| compound | symmetry | system | theory | result |
|---|---|---|---|---|
| Al<sub>3</sub>InPAsSb<sub>2</sub> | Amm2, No. 38 | - | DFT-PBEsol | electron effective mass m* 0.15 mₑ |
| Mg<sub>2</sub>YAg(110) surface | F-43m, No. 216 | 7.4 Å film | DFT-r2SCAN | average nearest-neighbor distance 2.930 Å; film thickness t from the outermost nuclear positions 6.055 Å; smallest interatomic separation 2.875 Å |
| V6MoAl | Pm-3 | neutral Mo vacancy, 32-atom cell | mBEEF | density of states within about 0.4 eV of the Fermi energy 1.153 states/eV per atom |
| Ta<sub>4</sub>Nb<sub>2</sub>C<sub>3</sub> | P3m1, No. 156 | N<sub>C</sub> (site 1 of 3), 1 in 12 | DFT-HSE06 | density of states within about 0.4 eV of the Fermi energy 0.244 states/eV per atom |